Crystal	System	Method	Remark	Result
vacancy-compensated La-doped Pca2₁ HfO2, La on 6.25% of cation sites and vacancies on 1.56% of O sites	(001) film, biaxial strain ε = -1%, one quasi-random cation arrangement in a Hf30La2O63 cell	r²SCAN+rVV10	-	volume per cation site 33.33 Å³; mean polar displacement of the anions from their fluorite sites 0.285 Å; mean in-plane stress (positive if tensile) -4.5 GPa
ZnO (wurtzite), Cd content 8.33% of cation sites	σ = 0, Zn44Cd4O48 SQS (one configuration), lowest path found for P reversal of 48 f.u., no constraint on the path	r²SCAN+rVV10	-	volume per cation site (at the transition state) 24.54 Å³; c/a ratio (at the transition state) 1.600; calculated band gap (at the transition state) 1.04 eV
Hf0.5Zr0.5O2 with the monoclinic P21/c structure, Gd acceptors on 6.25% of the cation sublattice, O-site vacancies (1.56%) providing charge compensation	film constrained in plane to the (111) net of the polar phase, biaxially strained by +2%, own lowest-energy orientation, alloy modeled by one Hf15Zr15Gd2O63 SQS	r²SCAN+rVV10	-	volume per cation site 34.05 Å³; mean in-plane stress (positive if tensile) -2.7 GPa
sphalerite-type Al0.67Sc0.33N with Gd occupying 4.17% of the cation sublattice	no applied stress, one SQS realization with cell contents Al30Sc16Gd2N48	r²SCAN+rVV10	-	volume per cation site 23.86 Å³
Gd-doped layered hexagonal Al0.83Sc0.17N (8.33% of cation sites, layers held flat)	no applied stress, one SQS realization with cell contents Al36Sc8Gd4N48	r²SCAN+rVV10	-	volume per cation site 21.97 Å³; c/a ratio 1.268
Ce-doped polar orthorhombic Hf0.5Zr0.5O2 (Pca2₁) with Ce on 6.25% of cation sites	ε = -2% (biaxial), (001) film, Hf15Zr15Ce2O64 SQS supercell, uniform P reversal, oxygen moving across the cation planes via a Pbcm structure	r²SCAN+rVV10	-	volume per cation site (at the transition state) 32.81 Å³; calculated band gap (at the transition state) 2.34 eV
AlN (wurtzite), Sc content 50% of cation sites	(0001) film, biaxial strain ε = +1%, one quasi-random cation arrangement in an Al24Sc24N48 cell	r²SCAN+rVV10	-	volume per cation site 23.81 Å³; c/a ratio 1.377; mean internal parameter u 0.4336; mean in-plane stress (positive if tensile) 1.3 GPa
antipolar orthorhombic (Pbca) HfO2 doped with 3.12 cat.% Sr, charge-compensated by oxygen vacancies on 1.56% of the O sites	film constrained in plane to the (111) net of the polar phase, biaxially strained by +1%, own lowest-energy orientation, alloy modeled by one Hf31SrO63 SQS	r²SCAN+rVV10	-	volume per cation site 33.71 Å³; mean in-plane stress (positive if tensile) 4.6 GPa
wurtzite AlN co-doped with Zn (8.33% of cation sites) and Si (8.33% of cation sites)	(0001) film biaxially strained by +2%, one Al40Zn4Si4N48 SQS, P reversal in 48 f.u., lowest path found, path unconstrained	r²SCAN+rVV10	-	volume per cation site (at the transition state) 21.62 Å³; c/a ratio (at the transition state) 1.578; calculated band gap (at the transition state) 3.40 eV
sphalerite-type AlN with Gd occupying 8.33% of the cation sublattice	no applied stress, one SQS realization with cell contents Al44Gd4N48	r²SCAN+rVV10	-	volume per cation site 21.92 Å³
tetragonal (P42/nmc) Hf0.5Zr0.5O2 with Cd on 9.38% of the cation sites and compensating vacancies on 4.69% of the O sites	stress-free, one quasi-random Zr15Hf14Cd3O61 cell	r²SCAN+rVV10	the tetragonal cell is distorted, and is tetragonal only on average	volume per cation site 33.40 Å³
ZrO2 with the monoclinic P21/c structure and 6.25% cationic substitution by Ti	film constrained in plane to the (111) net of the polar phase, biaxially strained by -2%, own lowest-energy orientation, alloy modeled by one Zr30Ti2O64 SQS	r²SCAN+rVV10	the monoclinic phase is strongly distorted	volume per cation site 34.55 Å³; mean in-plane stress (positive if tensile) -2.7 GPa